Computed values

compound	system	functional	remark	result
aqueous oxidation of the Si-B bond of SiH2(OH)-BH3⁻ (a cluster model of boron-doped silicon) by H2O2 with HCl	extra explicit H2O: 3, etchant: 1 M and preassociated, oxidation: single-step	PBE0-D3(BJ)/SMD//B3LYP-D4	this method missed its lab check	ΔG of the reactant complex vs. separated reactants (25 °C) -1.7 kJ mol⁻¹; TS free energy vs. isolated reactants (Si-O and B-O made, Si-B and O-O broken, with H transfer) at 25 °C 93.4 kJ mol⁻¹; G(product complex) − G(separated reactants) at 25 °C -481.4 kJ mol⁻¹
the aqueous oxidation of the Si-Si bond of SiH(OH)-Si on an edge of a ten-atom cage cut from silicon and capped with H, as on a (100) face (a cluster model of silicon) by ClO⁻	3 further explicit waters, etchant at 1 mol/L, multistep oxidation	ωB97M-V/C-PCM//B3LYP-D4	this method missed its lab check	ΔG of the reactant complex vs. separated reactants (25 °C) 15.8 kJ mol⁻¹; first transition-state free energy referenced to the reactants at infinite separation (silicon–oxygen bond formation, 25 °C) 36.0 kJ mol⁻¹; ΔG of the adduct intermediate with respect to the separate reactants at 25 °C 15.5 kJ mol⁻¹; Gibbs energy of the second transition state relative to the separated reactants (Si-O forms, Si-Si breaks and O-Cl breaks, 25 °C) 31.7 kJ/mol; G(product complex) − G(separated reactants) at 25 °C -471.1 kJ mol⁻¹
wet chemical oxidation of the Ga-P bond in GaP (cluster model Ga(OH)2(H2O)-PH2) by aqueous H2O2	multistep oxidation in 1 M etchant with 6 extra explicit solvent waters	PBE0-D3(BJ)/SMD//B3LYP-D4	this method missed its lab check; includes the metal's uptake of water; the metal may hold too few waters	ΔG of the reactant complex vs. separated reactants (25 °C) -14.5 kJ mol⁻¹; first transition-state free energy referenced to the reactants at infinite separation (gallium–oxygen bond formation, 25 °C) 41.6 kJ mol⁻¹; Gibbs free energy at 25 °C of intermediate Int1 (after the metal binds a new ligand other than water, before bond cleavage) referenced to the infinitely separated reactants -14.3 kJ mol⁻¹; G_rel of the 2nd TS (H transfer, 25 °C, reference: reactants at infinite separation) 46.8 kJ mol⁻¹; Gibbs energy of the 2nd intermediate with respect to the infinitely separated reactants at 25 °C (bond retained, new group other than water coordinated to the metal) 10.6 kJ mol⁻¹; TS3 Gibbs energy relative to the separated reactants at 25 °C (P-O formation, Ga-P rupture, O-O rupture, H transfer) 69.5 kJ mol⁻¹
Si-Si oxidation by ClO⁻(aq) at SiH2-Si (edge of H-passivated Si10 cage, Si(100) cluster model)	multistep oxidation in 1 M etchant with 3 extra explicit solvent waters	ωB97M-V/C-PCM//B3LYP-D4	this method missed its lab check	ΔG of the reactant complex vs. separated reactants (25 °C) 35.4 kJ mol⁻¹; first transition-state free energy referenced to the reactants at infinite separation (silicon–oxygen bond formation, 25 °C) 42.6 kJ mol⁻¹; ΔG of the adduct intermediate with respect to the separate reactants at 25 °C 34.0 kJ mol⁻¹; Gibbs energy of the second transition state relative to the separated reactants (Si-O forms, Si-Si breaks and O-Cl breaks, 25 °C) 58.3 kJ/mol; G(product complex) − G(separated reactants) at 25 °C -425.6 kJ mol⁻¹
H3PO4 attack on a Ti(OH)3-OTi(OH)3 cluster representing TiO2 with Ti–O bond rupture in aqueous medium	no explicit water beyond the model, etchant concentration 1 mol·L⁻¹, initial binding of the new group at the metal	PBE0-D3(BJ)/SMD//B3LYP-D4	this method missed its lab check; includes the metal's uptake of water; the metal may hold too few waters; forms with a further bridge, which can be much lower, were left out	ΔG of the reactant complex vs. separated reactants (25 °C) -23.2 kJ mol⁻¹; first transition-state free energy referenced to the reactants at infinite separation (titanium–oxygen bond formation, 25 °C) -12.2 kJ mol⁻¹; Gibbs free energy at 25 °C of intermediate Int1 (after the metal binds a new ligand other than water, before bond cleavage) referenced to the infinitely separated reactants -44.7 kJ mol⁻¹; free energy of the second transition state (formation of the Ti–O bond) relative to the isolated reactants at 25 °C -23.8 kJ mol⁻¹; Gibbs energy of the 2nd intermediate with respect to the infinitely separated reactants at 25 °C (bond retained, new group other than water coordinated to the metal) -37.6 kJ mol⁻¹; Gibbs free energy of TS3 (Ti-O bond cleavage) relative to the separated reactants at 25 °C 16.1 kJ mol⁻¹
the aqueous oxidation of the Si-Si bond of Si(SiH3)3-SiH3 (a cluster model of silicon) by H2O2 with HF	3 further explicit waters, etchant at 1 mol/L, its parts already together, multistep oxidation	ωB97M-V/C-PCM//B3LYP-D4	this method missed its lab check	ΔG of the reactant complex vs. separated reactants (25 °C) 32.6 kJ mol⁻¹; free energy of activation from the separated reactants to the first transition state at 25 °C (Si–F bond formation with 2 hydrogen transfers) 91.3 kJ mol⁻¹; free energy at 25 °C of the 1st intermediate, before bond scission, taking the separated reactants as zero 91.8 kJ mol⁻¹; ΔG_TS2 (Si-Si breaking, T = 25 °C, relative to the free reactants) 99.8 kJ mol⁻¹; free energy of INT2 (bond broken, no replacement group bound) with respect to the isolated reactants at 25 °C 92.5 kJ mol⁻¹; Gibbs energy of the third transition state relative to the separated reactants (Si-O forms, O-O breaks and H transfer, 25 °C) 132.8 kJ/mol
HF attack on an AlF2(H2O)-NHAl(OH)2(H2O) cluster representing AlN with Al–N bond rupture in aqueous medium	pathway with the entering group first bound to the metal, at 1 M etchant with 3 more explicit waters	LC-ωPBE-D3(BJ)/SMD//B3LYP-D4	this method missed its lab check; includes the metal's uptake of water; the metal may hold too few waters; forms with a further bridge, which can be much lower, were left out	ΔG of the reactant complex vs. separated reactants (25 °C) -20.3 kJ mol⁻¹; first transition-state free energy referenced to the reactants at infinite separation (aluminum–fluorine bond formation, 25 °C) 4.5 kJ mol⁻¹; Gibbs energy with respect to the infinitely separated reactants of the intermediate with the bond intact and a new group other than water coordinated to the metal at 25 °C -38.4 kJ mol⁻¹; free-energy change from the separated reactants to the second transition state (Al–N bond scission accompanied by hydrogen transfer) at 25 °C 10.8 kJ mol⁻¹; G(product complex) − G(separated reactants) at 25 °C -96.0 kJ mol⁻¹
aqueous oxidation of the Si-Si bond of Si(OH)-Si at a corner of a ten-atom cage cut from silicon and capped with H, as on a (111) face (a cluster model of silicon) by H2O2 with F⁻	3 extra explicit H2O, preassociated etchant at 1 mol/L, multistep oxidation	ωB97M-V/SMD//B3LYP-D4	this method missed its lab check	ΔG of the reactant complex vs. separated reactants (25 °C) 8.8 kJ mol⁻¹; ΔG of the adduct intermediate with respect to the separate reactants at 25 °C 54.1 kJ mol⁻¹; TS2 free energy relative to the sum of the isolated reactants (Si-O forms as Si-Si and O-O break with H transfer, T = 25 °C) 74.3 kJ mol⁻¹; G(product complex) − G(separated reactants) at 25 °C -489.8 kJ mol⁻¹
aqueous Si(GeH3)(OH)2-GeH3 + HF2⁻ reaction (Si–Ge cleavage, SiGe cluster model)	with 6 extra explicit water molecules and 1 M etchant, via an associative route	r²SCAN-D4/SMD//B3LYP-D4	this method missed its lab check	ΔG of the reactant complex vs. separated reactants (25 °C) 10.4 kJ mol⁻¹; first transition-state free energy referenced to the reactants at infinite separation (silicon–fluorine bond formation, 25 °C) 47.7 kJ mol⁻¹; G_rel of the 1st intermediate (adduct, T = 25 °C, referenced to separated reactants) 26.3 kJ mol⁻¹; Gibbs free energy of TS2 (Si–Ge bond cleavage) relative to the separated reactants at 25 °C 38.3 kJ mol⁻¹; Gibbs free energy change at 25 °C from the separated reactants to the second intermediate, with the bond broken and a new group bonded to the central atom 10.3 kJ mol⁻¹; Gibbs free energy change at 25 °C from the isolated reactants to the third transition state (transfer of hydrogen) 8.5 kJ mol⁻¹
cleavage of the Si–Si bond in the Si cluster model SiH2(SiH3)-SiH3 by aqueous HF2⁻	1 further explicit water, etchant at 1 mol/L, associative path	ωB97M-V/C-PCM//B3LYP-D4	this method missed its lab check; with so few waters the separated reactants lie too high, so the etchant seems too reactive	ΔG of the reactant complex vs. separated reactants (25 °C) 37.9 kJ mol⁻¹; first transition-state free energy referenced to the reactants at infinite separation (silicon–fluorine bond formation, 25 °C) 64.2 kJ mol⁻¹; ΔG of the adduct intermediate with respect to the separate reactants at 25 °C 59.8 kJ mol⁻¹; Gibbs free energy of TS2 (Si–Si cleavage with 2 H transfers) relative to the separated reactants at 25 °C 105.7 kJ mol⁻¹; G(product complex) − G(separated reactants) at 25 °C -65.9 kJ mol⁻¹
aqueous cleavage of the Si-O bond of SiF3-OAl(OH)3⁻ (a cluster model of a silicate of Al) by water	extra explicit H2O: 3, medium: pure water, mechanism: associative	LC-ωPBE-D3(BJ)/SMD//B3LYP-D4	this method missed its lab check; includes the metal's uptake of water; the metal may hold too few waters; forms with a further bridge, which can be much lower, were left out	ΔG of the reactant complex vs. separated reactants (25 °C) 7.2 kJ mol⁻¹; first transition-state free energy referenced to the reactants at infinite separation (silicon–oxygen bond formation, 25 °C) 24.4 kJ mol⁻¹; G_rel of the 1st intermediate (adduct, T = 25 °C, referenced to separated reactants) 13.2 kJ mol⁻¹; G_rel of the 2nd TS (H transfer, 25 °C, reference: reactants at infinite separation) 26.8 kJ mol⁻¹; Gibbs free energy of the second intermediate (adduct) relative to the separated reactants at 25 °C 6.4 kJ mol⁻¹; Gibbs free energy change at 25 °C from the isolated reactants to the third transition state (transfer of hydrogen) 14.0 kJ mol⁻¹
hydrolytic Si–Br bond cleavage by aqueous acid (H3O⁺) in the Si(SiH3)3–Br cluster model of halogen-etched Si	1 further explicit water, etchant at 1 mol/L, associative path	PBE0-D3(BJ)/SMD//B3LYP-D4	this method missed its lab check; with so few waters the separated reactants lie too high, so the etchant seems too reactive	ΔG of the reactant complex vs. separated reactants (25 °C) 37.7 kJ mol⁻¹; ΔG of the adduct intermediate with respect to the separate reactants at 25 °C 84.6 kJ mol⁻¹; G(product complex) − G(separated reactants) at 25 °C 88.4 kJ mol⁻¹
the aqueous cleavage of the Ge-H bond of GeH3-H by water (helped by NH3)	3 further explicit waters, etchant at 1 mol/L, direct path with no adduct	ωB97M-V/C-PCM//B3LYP-D4	this method missed its lab check	ΔG of the reactant complex vs. separated reactants (25 °C) 36.8 kJ mol⁻¹; free energy barrier measured from the isolated reactants at 25 °C for forming Ge–O and breaking Ge–H with H transfer 153.0 kJ mol⁻¹; G(product complex) − G(separated reactants) at 25 °C 24.9 kJ mol⁻¹
aqueous H2O2 with NH3 oxidizing the Ge-Ge bond of the germanium model cluster Ge(GeH3)2(OH)-GeH3	3 extra explicit H2O, preassociated etchant at 1 mol/L, multistep oxidation	LC-ωPBE-D3(BJ)/SMD//B3LYP-D4	this method missed its lab check	ΔG of the reactant complex vs. separated reactants (25 °C) 14.6 kJ mol⁻¹; ΔG of the adduct intermediate with respect to the separate reactants at 25 °C 38.6 kJ mol⁻¹; TS2 free energy relative to the sum of the isolated reactants (Ge-O forms as Ge-Ge and O-O break with H transfer, T = 25 °C) 129.0 kJ mol⁻¹; G(product complex) − G(separated reactants) at 25 °C -344.2 kJ mol⁻¹
the aqueous cleavage of the Ti-O bond of Ti(OH)3-OTi(OH)3 (a cluster model of TiO2) by F⁻	no further explicit waters, etchant at 1 mol/L, a path on which the metal first binds the new group	PBE0-D3(BJ)/SMD//B3LYP-D4	this method missed its lab check; includes the metal's uptake of water; the metal may hold too few waters; with so few waters the separated reactants lie too high, so the etchant seems too reactive; forms with a further bridge, which can be much lower, were left out	ΔG of the reactant complex vs. separated reactants (25 °C) -76.1 kJ mol⁻¹; first transition-state free energy referenced to the reactants at infinite separation (titanium–fluorine bond formation, 25 °C) -54.0 kJ mol⁻¹; Gibbs energy with respect to the infinitely separated reactants of the intermediate with the bond intact and a new group other than water coordinated to the metal at 25 °C -93.6 kJ mol⁻¹; Gibbs free energy of TS2 (Ti–O bond cleavage) relative to the separated reactants at 25 °C -41.9 kJ mol⁻¹; G(product complex) − G(separated reactants) at 25 °C -65.7 kJ mol⁻¹
Sn–O bond cleavage in Sn(CH3)(OH)2-OSn(OH)2CH3 (tin-oxo photoresist cluster model) by H3PO4 in aqueous solution	pathway with the entering group first bound to the metal, at 1 M etchant with 3 more explicit waters	ωB97M-V/C-PCM//B3LYP-D4	this method missed its lab check; includes the metal's uptake of water; the metal may hold too few waters; forms with a further bridge, which can be much lower, were left out	ΔG of the reactant complex vs. separated reactants (25 °C) -48.0 kJ mol⁻¹; first transition-state free energy referenced to the reactants at infinite separation (tin–oxygen bond formation, 25 °C) -27.6 kJ mol⁻¹; Gibbs energy with respect to the infinitely separated reactants of the intermediate with the bond intact and a new group other than water coordinated to the metal at 25 °C -50.7 kJ mol⁻¹; G(product complex) − G(separated reactants) at 25 °C -58.2 kJ mol⁻¹
the aqueous oxidation of the Si-Si bond of SiH(OH)-Si on an edge of a ten-atom cage cut from silicon and capped with H, as on a (100) face (a cluster model of silicon) by peracetic acid with HF	3 further explicit waters, etchant at 1 mol/L, its parts already together, multistep oxidation	LC-ωPBE-D3(BJ)/SMD//B3LYP-D4	this method missed its lab check	ΔG of the reactant complex vs. separated reactants (25 °C) 19.9 kJ mol⁻¹; first transition-state free energy with respect to infinitely separated reactants (silicon–oxygen bond formation and hydrogen transfer, 25 °C) 70.5 kJ mol⁻¹; ΔG of the adduct intermediate with respect to the separate reactants at 25 °C 65.3 kJ mol⁻¹; Gibbs energy at 25 °C of the 2nd TS (forming bond Si–O, breaking bonds Si–Si and O–O) minus that of the separated reactants 84.7 kJ mol⁻¹; G(product complex) − G(separated reactants) at 25 °C -482.8 kJ mol⁻¹
aqueous cleavage of the Si-O bond of Si(OH)2-O in the ring Si(OH)2O(SiH2O)4 (a cluster model of SiO2) by HO2⁻ (keeping its O-O bond)	with 3 extra explicit water molecules and 1 M etchant, via an associative route	LC-ωPBE-D3(BJ)/SMD//B3LYP-D4	this method missed its lab check	ΔG of the reactant complex vs. separated reactants (25 °C) -18.3 kJ mol⁻¹; first transition-state free energy referenced to the reactants at infinite separation (silicon–oxygen bond formation, 25 °C) 26.1 kJ mol⁻¹; ΔG of the adduct intermediate with respect to the separate reactants at 25 °C -3.5 kJ mol⁻¹; Gibbs free energy of TS2 (Si–O bond cleavage) relative to the separated reactants at 25 °C 40.7 kJ mol⁻¹; G(product complex) − G(separated reactants) at 25 °C 3.4 kJ mol⁻¹
HF2⁻-induced splitting of the Hf–O bond in a water-solvated hafnium silicate cluster (Hf(OSiH3)2(OH)-OSiH3)	pathway with the entering group first bound to the metal, at 1 M etchant with 3 more explicit waters	PBE0-D3(BJ)/SMD//B3LYP-D4	this method missed its lab check; includes the metal's uptake of water; the metal may hold too few waters; forms with a further bridge, which can be much lower, were left out	ΔG of the reactant complex vs. separated reactants (25 °C) -37.7 kJ mol⁻¹; first transition-state free energy referenced to the reactants at infinite separation (hafnium–fluorine bond formation, 25 °C) 7.6 kJ mol⁻¹; Gibbs free energy at 25 °C of intermediate Int1 (after the metal binds a new ligand other than water, before bond cleavage) referenced to the infinitely separated reactants -66.1 kJ mol⁻¹; free energy of the second transition state (formation of the Hf–F bond) relative to the isolated reactants at 25 °C -29.3 kJ mol⁻¹; Gibbs energy of the 2nd intermediate with respect to the infinitely separated reactants at 25 °C (bond retained, new group other than water coordinated to the metal) -94.3 kJ mol⁻¹; Gibbs free energy change at 25 °C from the isolated reactants to the third transition state (transfer of hydrogen) -71.3 kJ mol⁻¹
aqueous Al(OH)2(H2O)-PH2 + OH⁻ reaction (Al–P cleavage, AlP cluster model)	extra explicit H2O: 3, etchant: 1 mol/L, reaction type: hydrolysis	LC-ωPBE-D3(BJ)/SMD//B3LYP-D4	this method missed its lab check; includes the metal's uptake of water; the metal may hold too few waters	ΔG of the reactant complex vs. separated reactants (25 °C) -59.8 kJ mol⁻¹; relative free energy of transition state 1 from the separated reactants, Al–P dissociation, 25 °C -21.1 kJ mol⁻¹; Int free energy relative to the separate reactants at 25 °C (bond broken, no new non-water group on the metal) -45.9 kJ mol⁻¹; G(product complex) − G(separated reactants) at 25 °C -129.8 kJ mol⁻¹
Si–N bond-breaking reaction of SiH(OH)2-NHSiH3 (a cluster representing silicon nitride) with HF and HCl in water	microsolvated by 3 additional H2O, c(preassociated etchant) = 1 mol/L, associative path	PBE0-D3(BJ)/SMD//B3LYP-D4	this method missed its lab check	ΔG of the reactant complex vs. separated reactants (25 °C) 2.3 kJ mol⁻¹; first transition-state free energy with respect to infinitely separated reactants (silicon–fluorine bond formation and hydrogen transfer, 25 °C) 26.7 kJ mol⁻¹; ΔG of the adduct intermediate with respect to the separate reactants at 25 °C -23.4 kJ mol⁻¹; Gibbs free energy of TS2 (Si–N bond cleavage) relative to the separated reactants at 25 °C -16.8 kJ mol⁻¹; G(product complex) − G(separated reactants) at 25 °C -74.1 kJ mol⁻¹
splitting of the Si–N linkage of SiH(OH)2-NHSiH3 (a molecular model of silicon nitride) by a pair of HF molecules in aqueous media	microsolvated by 3 additional H2O, c(preassociated etchant) = 1 mol/L, associative path	ωB97M-V/SMD//B3LYP-D4	this method missed its lab check	ΔG of the reactant complex vs. separated reactants (25 °C) 27.0 kJ mol⁻¹; first transition-state free energy referenced to the reactants at infinite separation (silicon–fluorine bond formation, 25 °C) 46.0 kJ mol⁻¹; ΔG of the adduct intermediate with respect to the separate reactants at 25 °C -13.9 kJ mol⁻¹; G(product complex) − G(separated reactants) at 25 °C -47.5 kJ mol⁻¹
the aqueous cleavage of the Al-N bond of Al(OH)2(H2O)-NHAl(OH)2(H2O) (a cluster model of AlN) by oxalic acid	3 further explicit waters, etchant at 1 mol/L, a path on which the metal first binds the new group	ωB97M-V/SMD//B3LYP-D4	this method missed its lab check; includes the metal's uptake of water; the metal may hold too few waters; forms with a further bridge, which can be much lower, were left out	ΔG of the reactant complex vs. separated reactants (25 °C) -40.7 kJ mol⁻¹; first transition-state free energy referenced to the reactants at infinite separation (aluminum–oxygen bond formation, 25 °C) -13.5 kJ mol⁻¹; Gibbs free energy at 25 °C of intermediate Int1 (after the metal binds a new ligand other than water, before bond cleavage) referenced to the infinitely separated reactants -57.1 kJ mol⁻¹; Gibbs energy of the 2nd intermediate with respect to the infinitely separated reactants at 25 °C (bond retained, new group other than water coordinated to the metal) -103.8 kJ mol⁻¹; Gibbs free energy of TS3 (Al-N bond cleavage) relative to the separated reactants at 25 °C -31.5 kJ mol⁻¹; G(product complex) − G(separated reactants) at 25 °C -140.5 kJ mol⁻¹
wet-chemical oxidation of the Si-H bond in SiH3-H with an aqueous H2SO5 solution	extra explicit H2O: 3, etchant: 1 M and preassociated, oxidation: single-step	ωB97M-V/C-PCM//B3LYP-D4	this method missed its lab check	ΔG of the reactant complex vs. separated reactants (25 °C) 30.0 kJ mol⁻¹; G(product complex) − G(separated reactants) at 25 °C -409.2 kJ mol⁻¹
H3PO4 attack on an InF2(H2O)-OIn(OH)2(H2O) cluster representing In2O3 with In–O bond rupture in aqueous medium	pathway with the entering group first bound to the metal, at 1 M etchant with 3 more explicit waters	PBE0-D3(BJ)/SMD//B3LYP-D4	this method missed its lab check; includes the metal's uptake of water; the metal may hold too few waters; forms with a further bridge, which can be much lower, were left out	ΔG of the reactant complex vs. separated reactants (25 °C) -94.6 kJ mol⁻¹; first transition-state free energy referenced to the reactants at infinite separation (indium–oxygen bond formation, 25 °C) -77.8 kJ mol⁻¹; Gibbs energy with respect to the infinitely separated reactants of the intermediate with the bond intact and a new group other than water coordinated to the metal at 25 °C -104.0 kJ mol⁻¹; free-energy change from the separated reactants to the second transition state (In–O bond scission accompanied by hydrogen transfer) at 25 °C -75.9 kJ mol⁻¹; G(product complex) − G(separated reactants) at 25 °C -87.2 kJ mol⁻¹
aqueous oxidation of the Si-Si bond of Si(OH)-Si at a corner of a ten-atom cage cut from silicon and capped with H, as on a (111) face (a cluster model of silicon) by peracetic acid with HF	3 extra explicit H2O, preassociated etchant at 1 mol/L, multistep oxidation	ωB97M-V/SMD//B3LYP-D4	this method missed its lab check	ΔG of the reactant complex vs. separated reactants (25 °C) 15.4 kJ mol⁻¹; free energy of activation from the separated reactants to the first transition state at 25 °C (Si–O bond formation with 2 hydrogen transfers) 78.1 kJ mol⁻¹; ΔG of the adduct intermediate with respect to the separate reactants at 25 °C 67.2 kJ mol⁻¹; Gibbs energy at 25 °C of the 2nd TS (forming bond Si–O, breaking bonds Si–Si and O–O) minus that of the separated reactants 88.1 kJ mol⁻¹; G(product complex) − G(separated reactants) at 25 °C -486.4 kJ mol⁻¹
reaction of F⁻(aq) with the low-k SiOCH model cluster Si(CH3)(OH)2-OSiH3 that breaks the Si–O bond	1 further explicit water, etchant at 1 mol/L, associative path	r²SCAN-D4/SMD//B3LYP-D4	this method missed its lab check; with so few waters the separated reactants lie too high, so the etchant seems too reactive	ΔG of the reactant complex vs. separated reactants (25 °C) -24.4 kJ mol⁻¹; first transition-state free energy referenced to the reactants at infinite separation (silicon–fluorine bond formation, 25 °C) 8.6 kJ mol⁻¹; ΔG of the adduct intermediate with respect to the separate reactants at 25 °C 0.1 kJ mol⁻¹; Gibbs free energy of TS2 (Si–O bond cleavage) relative to the separated reactants at 25 °C 17.5 kJ mol⁻¹; G(product complex) − G(separated reactants) at 25 °C -16.1 kJ mol⁻¹
aqueous-phase B–O bond breaking in the B(OH)F-OSi(OH)3 borosilicate-glass cluster model by two molecules of HF	microsolvated by 3 additional H2O, c(preassociated etchant) = 1 mol/L, associative path	PBE0-D3(BJ)/SMD//B3LYP-D4	this method missed its lab check	ΔG of the reactant complex vs. separated reactants (25 °C) 16.3 kJ mol⁻¹; first transition-state free energy with respect to infinitely separated reactants (boron–fluorine bond formation and hydrogen transfer, 25 °C) 41.1 kJ mol⁻¹; ΔG of the adduct intermediate with respect to the separate reactants at 25 °C -11.4 kJ mol⁻¹; G(product complex) − G(separated reactants) at 25 °C -29.0 kJ mol⁻¹
aqueous-phase hydrolysis of the In-N linkage by H3O⁺ in the InF2(H2O)-NHIn(OH)2(H2O) cluster representing InN	extra explicit H2O: 3, etchant: 1 mol/L, reaction type: hydrolysis	r²SCAN-D4/SMD//B3LYP-D4	this method missed its lab check; includes the metal's uptake of water; the metal may hold too few waters; forms with a further bridge, which can be much lower, were left out	ΔG of the reactant complex vs. separated reactants (25 °C) -87.9 kJ mol⁻¹; TS ΔG relative to infinitely separated reactants, In-N cleavage and H transfer, 25 °C -15.6 kJ mol⁻¹; G(product complex) − G(separated reactants) at 25 °C -91.8 kJ mol⁻¹
the aqueous cleavage of the Mo-O bond of MoO2(OH)-OMoO2OH (a cluster model of MoO3) by H2O2 (keeping its O-O bond)	3 further explicit waters, etchant at 1 mol/L, a path on which the metal first binds the new group	r²SCAN-D4/SMD//B3LYP-D4	this method missed its lab check; includes the metal's uptake of water; the metal may hold too few waters; forms with a further bridge, which can be much lower, were left out	ΔG of the reactant complex vs. separated reactants (25 °C) -10.8 kJ mol⁻¹; first transition-state free energy referenced to the reactants at infinite separation (molybdenum–oxygen bond formation, 25 °C) 3.0 kJ mol⁻¹; Gibbs free energy at 25 °C of intermediate Int1 (after the metal binds a new ligand other than water, before bond cleavage) referenced to the infinitely separated reactants -10.3 kJ mol⁻¹; Gibbs energy of the 2nd intermediate with respect to the infinitely separated reactants at 25 °C (bond retained, new group other than water coordinated to the metal) -44.6 kJ mol⁻¹; Gibbs free energy change at 25 °C from the isolated reactants to the third transition state (transfer of hydrogen) -5.2 kJ mol⁻¹
aqueous reaction of water with the ZnS model cluster Zn(OH)(H2O)2-SH that breaks the Zn–S bond	pure-water hydrolysis, 3 explicit water molecules added	LC-ωPBE-D3(BJ)/SMD//B3LYP-D4	this method missed its lab check; includes the metal's uptake of water; the metal may hold too few waters	ΔG of the reactant complex vs. separated reactants (25 °C) -8.2 kJ mol⁻¹; activation free energy with respect to the isolated reactants at 25 °C (Zn–O formation with Zn–S scission) 59.4 kJ mol⁻¹; G(product complex) − G(separated reactants) at 25 °C 58.1 kJ mol⁻¹
Ge–Si bond-breaking reaction in the etching of SiGe by aqueous OH⁻ with N(CH3)4⁺, modeled by the Ge(OH)3-SiH3 cluster	microsolvated by 3 additional H2O, c(preassociated etchant) = 1 mol/L, associative path	PBE0-D3(BJ)/SMD//B3LYP-D4	this method missed its lab check	ΔG of the reactant complex vs. separated reactants (25 °C) -10.1 kJ mol⁻¹; first transition-state free energy referenced to the reactants at infinite separation (germanium–oxygen bond formation, 25 °C) 24.8 kJ mol⁻¹; G_rel of the 1st intermediate (adduct, T = 25 °C, referenced to separated reactants) 7.0 kJ mol⁻¹; Gibbs free energy of TS2 (Ge–Si bond cleavage) relative to the separated reactants at 25 °C 72.5 kJ mol⁻¹; Gibbs free energy change at 25 °C from the separated reactants to the second intermediate, with the bond broken and a new group bonded to the central atom 67.3 kJ mol⁻¹; Gibbs free energy change at 25 °C from the isolated reactants to the third transition state (transfer of hydrogen) 69.3 kJ mol⁻¹